Calculated properties

## non-crystalline In2O3, O atom (bonded to 3 In; 3.35 Å from the defect) at interstitial H (charge -1; as H on metal; nearest metals In at 1.8 Å, In at 2.0 Å, In at 3.1 Å, In at 3.2 Å and In at 3.2 Å)
HSE06 on r²SCAN geometries results
remark: such values missed their lab check; a learned potential made the glass; usually not the lowest form at this charge
C_Q(¹⁷O): 6.05 MHz

## amorphous Ga-Zn oxide (Ga:Zn = 5:1), O atom (bonded to 2 Ga and 1 Zn; 3.34 Å from the defect) at interstitial H (charge -1; as H on metal; nearest metals Ga at 1.6 Å, Zn at 2.0 Å, Ga at 3.1 Å, Zn at 3.1 Å and Zn at 3.2 Å)
HSE06 on r²SCAN geometries results
remark: such values missed their lab check; a learned potential made the glass; usually not the lowest form at this charge; includes a lasting rearrangement of the glass
C_Q(¹⁷O): 5.06 MHz

## La-substituted Zr site in an a-ZrO2 stack with TiN(001) electrodes on both sides and 5.2 more O per square nanometre, d = 2.7 Å from the electrode's outermost plane, interface 1, 1 N + 6 O coordination, 8.6×10¹³ cm^-2
r2SCAN meta-GGA results
remark: one site in one model; not checked against measurements
defect formation energy at the Fermi energy of the electrode relative to double-hcp lanthanum and hcp zirconium: 0.22 eV

## amorphous In-Ga-Zn oxide (In:Ga:Zn = 1:1:2), O atom (neighbours Ga at 1.86 Å (which has 4 O), Zn at 1.91 Å (4 O), In at 2.03 Å (5 O); 2.88 Å from the defect) at an O vacancy holding one H (charge -1; as H on metal; the missing O was bonded to 1 In, 1 Ga and 2 Zn; nearest metals In at 1.6 Å, Ga at 1.6 Å, Zn at 2.5 Å, Ga at 2.9 Å and Zn at 2.9 Å)
LAK on r²SCAN geometries results
remark: such values missed their lab check; a learned potential made the glass; metals trap two of the electrons, and in HSE06 such forms are almost never as stable as charge +1
C_Q(¹⁷O): 4.92 MHz
EFG asymmetry parameter η: 0.15

## pre-reactive complex for the protonolysis reaction CuCl + CH3CH2OH → Cu(CH3CH2O) + HCl in the gas phase, spin multiplicity 1
r²SCAN-D4//ωB97X-D3(BJ) results
remark: not checked against measurements
enthalpy relative to the separated reactants at 298 K: -142.0 kJ/mol

## second transition state in the aqueous cleavage of the Ge-Ge bond of Ge(OGeH3)(GeH3)2-GeH3 (a cluster model of germanium under its native oxide) by HF, 3 further explicit waters, etchant at 1 mol/L, direct path with no adduct; at this point: H transfer
ωB97M-V/SMD//B3LYP-D4 results
IAO-derived charge of the germanium center: 0.95 e
IAO charge q(Ge) of the leaving atom: -0.19 e

## CoSi2 (No. 225), unsupported (110) film with a thickness of 1.13 nm, made, 6 atomic planes, ordered array of 5 H adatoms per nm² on the upper surface, at 300 K, current flow in the [001] direction
r2SCAN meta-GGA results
remark: not checked against measurements
Sharvin conductance per width GSh/W at a Fermi-level offset of -0.2 eV: 5.04 G₀/nm
Sharvin conductance per width GSh/W at a Fermi-level offset of -0.1 eV: 5.03 G₀/nm
Sharvin conductance per width GSh/W at a Fermi-level offset of +0.1 eV: 6.28 G₀/nm
Sharvin conductance per width GSh/W at a Fermi-level offset of +0.2 eV: 6.30 G₀/nm

## amorphous In-Zn oxide (In:Zn = 1:5), Zn atom (bonded to 4 O at 1.96 to 2.19 Å), defect-free, quenched sample 6
r2SCAN meta-GGA results
remark: such values missed their lab check; a learned potential made the glass
C_Q (e²qQ/h) of ⁶⁷Zn: -14.6 MHz
EFG asymmetry parameter η: 0.75

## 4H-SiC (No. 186), (Ti_Si–Be_Si) defect complex, 4H polytype, charge 0, spin 1, on the hexagonal site of Si and the quasi-cubic site of Si, about Cs symmetry, nucleus: Si with 4 C at 1.86 to 1.90 Å, 1.86 Å from the atom with the most spin, mean of 2 alike
r²SCAN on HSE06 geometries results
spin density integrated over the atom's Voronoi cell: -0.001 electrons

## MoS2, lattice Mo atom given an initial recoil energy, 2H stacking, PKA with 6 bonded S, 150-atom cell, 0 K, lattice from r2SCAN+rVV10, launched along [-1 0.52 0.48 0.11] (36° from a bonded neighbour), path 0.9 Å from the Mo atom 3.0 Å in front, one trajectory with 32.6 eV recoil energy
HSE06 on r²SCAN geometries results
remark: not checked against measurements; run without spin, though a magnetic state lies lower
stored energy of the relaxed damage: 9.37 eV

## m-HfO2, (Sn_Hf–F_O) defect complex, charge 0, spin 1/2, on the O site with 3 Hf at a mean 2.08 Å, about C1 symmetry, nucleus: O with 3 Hf at 2.13 to 2.21 Å and 1 Sn at 2.21 Å, 2.21 Å from the atom with the most spin
PBEsol on HSE06 geometries results
remark: this charge is never the stable one
¹⁷O hyperfine coupling (Axx + Ayy + Azz)/3: -80.7 MHz
anisotropic ¹⁷O hyperfine coupling constant b (A∥ = a + 2b): -12.1 MHz
eQV_zz/h at the ¹⁷O nucleus: -1.33 MHz
spin density integrated over the atom's Voronoi cell: 0.090 electrons

## NH2/NH-terminated β-Si3N4(0001) (6.0 NH2 nm⁻², 6.0 NH nm⁻²), band of the N-H stretch of hydrogen-bonded NH bonded to two Si (the higher in wavenumber of 2 such; one mode per cell) at the reacting site after the step N-H* + SiHCl3 → N-SiHCl2* + HCl, 1.5 nm² per periodic cell
GGA-PBEsol results
remark: the product may have lower forms
mean bond length ⟨r⟩ of the stretching bonds: 1.045 Å

## single Ru adatom at a square-microfacet (A-type) step on Ru(0001) with Ni occupying every third site along its edge
GGA-PBEsol results
remark: the same calculation in r2SCAN+rVV10 missed its lab check on barriers; functionals disagree on its spin; the added element's arrangement is assumed
energy barrier for adatom hops across the upper terrace: 0.784 eV
diffusion barrier for hopping along the lower step edge: 1.592 eV
activation energy for hopping down over the step edge, starting at the upper edge: 0.966 eV
additional step-edge barrier for hopping down, taken as descent saddle energy minus terrace saddle energy: 0.485 eV
Schwoebel barrier for exchange at the step edge (descent saddle less terrace saddle): 0.122 eV

## bare W(110) slab, O atom (bonded to C and Si, and to 2 W of the surface) of intact adsorbed Si(OEt)4, adsorbate coverage of 0.88 per nm²
PBEsol ΔSCF on r²SCAN+rVV10 geometries results
remark: its lab check passed, but had no case like this; partly dissociated, with a bond stretched by over 18%; at best metastable, as a reacted form is lower
O 1s core-level binding energy relative to EF (calibrated against one experimental peak): 532.37 eV

## amorphous porous organosilicate (SiCOH) with a 2:3 molar ratio of methyl groups to silicon (Si27C18O45H54 structural model), reaction Si-O + CH3OH → Si-OCH3 + H-O of one molecule with one Si-O bond, for cleavage of one 1.61 Å bond selected for a low transition-state energy, where the attacked Si has 4 O neighbors and the departing O has 2 Si neighbors, with an Si–O–Si angle of 148°
transition-state theory on r²SCAN+rVV10 results
remark: not checked against measurements; the glass is a bond-switching model; no tunnelling or back reaction
log10(A/s⁻¹) at 900 °C (ZPE term included in A): 12.0

## zircon-type ZrSiO4, (V_Zr–F_O) defect complex, charge 0, spin 1/2, about C1 symmetry, nucleus: Zr with 8 O at 2.13 to 2.28 Å, 4.16 Å from the atom with the most spin
r²SCAN on HSE06 geometries results
remark: this charge is never the stable one; the isotropic part is numerically unsure by about 3 MHz; the isotropic part lacks core polarization; in a test radical the isotropic part was over 25% off the all-electron value
⁹¹Zr isotropic hyperfine coupling constant: 0.84 MHz

## atomic F (one atom) on free-standing graphene with a single-ring hexavacancy lined by 6 O atoms in place of its rim carbons
RPBE-D3(0) on r²SCAN+rVV10 geometries results
remark: barely checked against measurements
atomic binding energy at the strongest binding site (free-atom reference, exothermic positive): 2.27 eV
ΔE relative to ½ F2, deepest site: -1.30 eV
lowest-energy-site energy relative to adsorption on the pristine layer: -0.74 eV

## a-In–Ga–Zn–O with cation ratio In:Ga:Zn = 1:4:1, O atom (bonded to 4 Ga at 1.86 to 2.27 Å), no defects, quench #4
r2SCAN meta-GGA results
remark: such values missed their lab check; a learned potential made the glass
C_Q(¹⁷O): -3.48 MHz
EFG asymmetry parameter η: 0.13

## HfSiO4/Si(001) interface with a nearby oxygen vacancy, in amorphous HfSiO4, 0.8 Å from interface 1 with the upper Si(001) face, site coordinated by 2 Si
HISS results
remark: one site in one model; one charge is only metastable; a nearby site is lower; a lower state of another sort isn't counted; the same calculation in HSE06 missed its lab check
Et − Ev (+1/0), Si: -0.36 eV

## gas-phase reaction CoCp2 + Si(OCH3)(OSiH3)3 → Co(CH3O)Cp + Si(OSiH3)3(cyclo[CHCHCHCHCH]), second reactant: a molecular model of a methoxy group; surface modeled: silica
PBE0-D3(BJ)//ωB97X-D3(BJ) results
remark: not checked against measurements; another of the model's groups binds in the highest saddle, which may lie too low; spin-contaminated
enthalpy of TS 1 of 2 at 298 K relative to the separated reactants, doublet surface: 137.4 kJ/mol

## RuSi (No. 221), under (110)[1-11] shear, all other stress components relaxed
r2SCAN meta-GGA results
remark: not checked against measurements; in r2SCAN an instability sets in before the peak
shear strain (engineering) at peak stress: 19.8 %

## hydroxylated wz-ZnO(0001) with 5.6 bridging OH per nm², reaction O-H* + SnBr4 → O-SnBr3* + HBr (first ligand exchange), in-plane supercell area 1.08 nm²
ωB97M-V//r²SCAN+rVV10 results
remark: r2SCAN+rVV10 missed its lab check on barriers; a higher saddle may lie on the way; the path ends above the lowest product, and the step's own rise may be far lower; the polar slab has an unscreened field; the saddle covers only a later part of the step; the saddle may be that of another motion
overall barrier height, largest energy difference between any state and a later, higher one, counting desorption: 2.74 eV

## HfSiO4 (I41/amd), Pt on Si's site
DD-RSH-CAM results
nearest-neighbour Pt–O distance, charge state -1: 1.91 Å
Pt off-site displacement, q = -1: 0.00 Å
nearest-neighbour Pt–O distance, charge state -2: 1.97 Å
Pt off-site displacement, q = -2: 0.00 Å
nearest-neighbour Pt–O distance, charge state -3: 1.93 Å
Pt off-site displacement, q = -3: 0.84 Å

## hydrated OH⁻ cleaving the Si-Si bond of SiF3-SiH2CH3, a cluster model of C-doped Si, 1 M etchant, 3 more waters treated explicitly, associative channel
DLPNO-CCSD(T)/CBS//B3LYP-D4 plus ωB97M-V/SMD solvation results
remark: this method missed its lab check
Gibbs free energy barrier at 25 °C (largest rise from the reactants or any preceding minimum): 97.7 kJ/mol
decadic logarithm of the Eyring–Polanyi rate per bond in s⁻¹ at 25 °C with etchant at 1 mol dm⁻³: -4.3